DFT results

Compound & Space group & Case & Method & Remark & Net magnetic moment [μB per atom] \\
\hline
CoFePdPt & Pmmm, no. 47 & - & rMS-RPBEl & - & 1.4 \\
RbKCu2F6 & I422 & at 4 GPa & HSE03 & doubtful & 0.2 \\
NiO4Rb4 & C2/m, no. 12 & - & PBEsol & - & 0.2 \\
AlFeSn & I4mm, no. 107 & +1.5% biaxial strain in the (001) plane & LAK & - & 0.7 \\